Calculated properties

When PbPt3Se5 (space group P31m) is calculated with r²SCAN, the share of Se p in the states at the Fermi level is 62 %.

We ran r²SCAN on Mn₂Mg₃Na₅Se₁₀ (space group No. 12) and found that its share of Se p in the states at the Fermi level is 96 %.